First-principles data

CoAsO4 in P2/m by rev-vdW-DF2 => bulk modulus 78 GPa
trigonal NiPd₃InSb in P3m1 by DFT (r2SCAN) => volume 16.2 Å³/atom